## ordered Cs0.5K0.5GaS2 (space group I422)
HSE06 results
remark: doubtful: it includes the strain energy of another functional's geometry
mixing energy relative to KGaS2 and CsGaS2 in the I4/mcm structure: 6.693 meV/atom